Calculated properties

- FeRhIr [I4mm]: DFT-r2SCAN Fermi-level density of states g(E$_{F}$) in the presence of SOC 0.94 per eV per atom, cohesive energy per atom with spin-orbit coupling (SOC) 5.50 eV/atom
- Ba$_{8}$RhAu$_{3}$ intermetallic [C222, no. 21]: DFT-r2SCAN Fermi-level density of states g(E$_{F}$) in the presence of SOC 0.55 per eV per atom